Calculated properties

Compound; Symmetry; System; Method; Remark; Result
CoNi2In2; P3m1, no. 156; -; optPBE-vdW; -; "D(E) averaged from about 0.2 eV below to about 0.2 eV above E_F 1.073 states/eV per atom; spin polarization near E_F -36.78 %; largest on-site spin moment 0.997 μB"
ScCo3B2; P6/mmm, no. 191; ε_[11-20] = +3%, uniaxial; WC; -; D(E) averaged from about 0.2 eV below to about 0.2 eV above E_F 0.529 states/eV per atom
Ta2NbAsP2; Amm2, no. 38; ε_[001] = -2%, uniaxial; DFT-HSE06; -; "D(E) averaged from about 0.2 eV below to about 0.2 eV above E_F 0.131 states/eV per atom; elastic strain energy 4.722 meV atom⁻¹; tension-positive uniaxial stress -4.940 GPa"
MoNiSi2; P4/nmm, no. 129; at the lattice parameters of TiNiSi2; WC; -; D(E) averaged from about 0.2 eV below to about 0.2 eV above E_F 0.299 states/eV per atom
Ti2MoAl; P4/mmm, no. 123; -; DFT-r2SCAN; -; "D(E) averaged from about 0.2 eV below to about 0.2 eV above E_F 0.617 states/eV per atom; Fermi-surface average of v_F 3.804 10⁵ m/s; direction-averaged ω_p 4.173 eV; bare in-plane plasma frequency ω_p,ab 4.479 eV; c-axis Drude plasma frequency 3.482 eV; (ρλ)_avg over directions 12.49 10⁻¹⁶ Ω m²"
NbWSSe3; P3m1, no. 156; (0001) plane strained biaxially by -0.8%; GFN1-xTB (tight binding); doubtful: it relaxed to a cell whose proportions differ from the given one's by over 8%; "D(E) averaged from about 0.2 eV below to about 0.2 eV above E_F 0.799 states/eV per atom; elastic strain energy 1.162 meV atom⁻¹; mean in-plane normal stress in the tension-positive convention -1.324 GPa"
CaMgAgLa; F-43m, no. 216; -; LDA+U+SOC; -; D(E) averaged from about 0.2 eV below to about 0.2 eV above E_F 0.780 states/eV per atom
Mg2AuSn; P4/mmm, no. 123; -; DFT-PBEsol; doubtful; D(E) averaged from about 0.2 eV below to about 0.2 eV above E_F 0.321 states/eV per atom
AuCuGa; P3m1, no. 156; -; DFT-HSE06; -; "D(E) averaged from about 0.2 eV below to about 0.2 eV above E_F 0.239 states/eV per atom; Fermi-surface average of v_F 10.89 10⁵ m/s"
PbGe; Imm2, no. 44; at the lattice parameters of SnGe; DFT-PBEsol; -; D(E) averaged from about 0.2 eV below to about 0.2 eV above E_F 0.122 states/eV per atom
BaPtSn3; I4mm, no. 107; -; LAK; -; D(E) averaged from about 0.2 eV below to about 0.2 eV above E_F 0.334 states/eV per atom
Ti2ZnSn; P4/mmm, no. 123; -; DFT-HSE06; -; "D(E) averaged from about 0.2 eV below to about 0.2 eV above E_F 0.644 states/eV per atom; Fermi-surface average of v_F 3.654 10⁵ m/s; Hill shear modulus 52.13 GPa; E_VRH 135.2 GPa; C11 195.3 GPa; C12 75.47 GPa"
Ba2MgIn3; Cm, no. 8; (001) plane strained biaxially by +1.5%; DFT-r2SCAN; -; "D(E) averaged from about 0.2 eV below to about 0.2 eV above E_F 0.492 states/eV per atom; elastic strain energy 3.270 meV atom⁻¹; mean in-plane normal stress in the tension-positive convention 1.002 GPa"
B19 VPt; -; -; DFT-PBEsol; -; "D(E) averaged from about 0.2 eV below to about 0.2 eV above E_F 0.944 states/eV per atom; Fermi-surface average of v_F 3.319 10⁵ m/s"
PdRh2; I4/mmm; -; TM; -; "D(E) averaged from about 0.2 eV below to about 0.2 eV above E_F 1.768 states/eV per atom; Fermi-surface average of v_F 3.372 10⁵ m/s"
ZrAuHg4; P6/mmm, no. 191; -; DFT (LDA); -; D(E) averaged from about 0.2 eV below to about 0.2 eV above E_F 0.497 states/eV per atom
ordered Hf0.5Ti0.5Te2; P2/m, no. 10; at 1.5 gigapascals; r²SCAN+D3(BJ); -; D(E) averaged from about 0.2 eV below to about 0.2 eV above E_F 0.326 states/eV per atom
V2CGe MAX phase; -; sheared by +3.38% between the [1-100] and [11-20] axes; DFT (LDA); -; "D(E) averaged from about 0.2 eV below to about 0.2 eV above E_F 0.641 states/eV per atom; elastic strain energy 4.068 meV atom⁻¹; τ 3.350 GPa"
IrNi5; Cmmm; -0.75% biaxial strain in the (010) plane; DFT-PBEsol; -; "D(E) averaged from about 0.2 eV below to about 0.2 eV above E_F 1.695 states/eV per atom; spin polarization near E_F -32.09 %; largest on-site spin moment 0.593 μB; elastic strain energy 1.264 meV atom⁻¹; mean in-plane normal stress in the tension-positive convention -2.417 GPa"
Zr2WV3; R-3m, no. 166; at the lattice parameters of Zr2WMo3; DFT-PBEsol; -; "D(E) averaged from about 0.2 eV below to about 0.2 eV above E_F 1.892 states/eV per atom; direction-averaged ω_p 3.798 eV; bare in-plane plasma frequency ω_p,ab 3.549 eV; c-axis Drude plasma frequency 4.252 eV; (ρλ)_avg over directions 8.640 10⁻¹⁶ Ω m²; ρλ figure of merit for basal-plane transport 9.610 10⁻¹⁶ Ω m²"
PrAuPb; P63mc, no. 186; -; WC; -; "D(E) averaged from about 0.2 eV below to about 0.2 eV above E_F 1.997 states/eV per atom; spin polarization near E_F 69.24 %; largest on-site spin moment 2.515 μB"
B2 ruthenium aluminide; -; (110) plane strained biaxially by -1%; rSCAN; -; "D(E) averaged from about 0.2 eV below to about 0.2 eV above E_F 0.749 states/eV per atom; Fermi-surface average of v_F 5.839 10⁵ m/s"
Zr3Ti3Ga2P; P-62m, no. 189; -; DFT-PBEsol; -; "D(E) averaged from about 0.2 eV below to about 0.2 eV above E_F 0.766 states/eV per atom; Hill shear modulus 83.11 GPa; E_VRH 207.5 GPa; C11 246.5 GPa; C12 72.32 GPa; C13 97.23 GPa"
MgHfZn4; P6/mmm, no. 191; -; rMS-RPBEl; -; D(E) averaged from about 0.2 eV below to about 0.2 eV above E_F 0.292 states/eV per atom
CuZnAs; P63mc, no. 186; (11-20) plane strained biaxially by +1.6%; DFT (LDA); -; "D(E) averaged from about 0.2 eV below to about 0.2 eV above E_F 0.120 states/eV per atom; elastic strain energy 2.933 meV atom⁻¹; mean in-plane normal stress in the tension-positive convention 1.684 GPa"
ordered Mg1.5Zn0.5Ag; Cmmm, no. 65; -; DFT-r2SCAN; -; "D(E) averaged from about 0.2 eV below to about 0.2 eV above E_F 0.259 states/eV per atom; direction-averaged ω_p 7.846 eV; (ρλ)_avg over directions 10.30 10⁻¹⁶ Ω m²"
BaFeO3; Pm-3m, no. 221; -; PBEsol+SOC; -; "D(E) averaged from about 0.2 eV below to about 0.2 eV above E_F 0.232 states/eV per atom; largest on-site spin moment 2.791 μB; maximum absolute m_orb over all atomic sites 0.027 μB"
Ir4Ni; R-3m; -1% biaxial strain in the (0001) plane; DFT-PBEsol; -; "D(E) averaged from about 0.2 eV below to about 0.2 eV above E_F 1.167 states/eV per atom; elastic strain energy 6.830 meV atom⁻¹; mean in-plane normal stress in the tension-positive convention -8.315 GPa"
ScMg2Sb; P4/mmm, no. 123; -; rev-vdW-DF2; -; "D(E) averaged from about 0.2 eV below to about 0.2 eV above E_F 0.630 states/eV per atom; Fermi-surface average of v_F 4.992 10⁵ m/s"
δ-Sb2Te; -; -; r²SCAN+rVV10; -; D(E) averaged from about 0.2 eV below to about 0.2 eV above E_F 0.071 states/eV per atom
HfZrBi; I4/mmm, no. 139; -; r²SCAN+SOC; -; D(E) averaged from about 0.2 eV below to about 0.2 eV above E_F 0.698 states/eV per atom
SrHfPd2Al; I-4m2, no. 119; -; LAK; -; D(E) averaged from about 0.2 eV below to about 0.2 eV above E_F 0.856 states/eV per atom